First-principles data

monoclinic Ni₃Al₄ (001) (space group #12), 4.6 Å film; PBE; surface energy per unit area 1.28 J/m2
rhombohedral In₂Ga₂AlAs₅ (11-20) (space group #160), 4.1 Å film; r²SCAN (remark: doubtful: it includes the strain energy of another functional's geometry); surface energy per unit area 0.51 J/m2
face-centered cubic elemental silver (111), 9.6 Å film; EAM (force field); surface energy per unit area 0.62 J/m2; vs experimental value: Ag (Fm-3m): mean surface energy = 1.12 J/m² (solid at melting point)
rhombohedral SrLi₄CTe (11-20) (space group #160), 8.5 Å film; PBE (remark: doubtful: the cells may differ in a second way, such as a distortion that only some of them made, so their differences needn't come from the stated change); surface energy per unit area 0.19 J/m2
orthorhombic CoNiGeSi (010) (space group #26), 5.8 Å film; SevenNet-0 (machine-learned potential); surface energy per unit area 1.68 J/m2
monoclinic TaVO₅ (010) (space group #11), 9.3 Å film; r²SCAN (remark: doubtful: it includes the strain energy of another functional's geometry); surface energy per unit area 0.77 J/m2
C54 titanium disilicide (001), 6.4 Å film; PET-OMat-S (machine-learned potential); surface energy per unit area 1.73 J/m2
zinc-blende cadmium(II) oxide (110), 9.0 Å film; SevenNet-l3i5 (machine-learned potential); surface energy per unit area 0.71 J/m2; vs experimental value: CdO (Fm-3m): mean surface energy = 0.5 J/m² (rough surface enthalpy from heat of dissolution of powder, heat of solution calorimetry)